compound; space group; method; remark; shortest V nearest-neighbor distance [Å]
VNbO₄; P2₁/c, no. 14; DFT-PBEsol; -; 1.971
VO2(B); C2/m; DFT-PBEsol; -; 1.703
VNbS4; P2/m; DFT-PBEsol; -; 2.320
HfVO₄; Pmn2₁, no. 31; DFT-PBEsol; doubtful; 1.760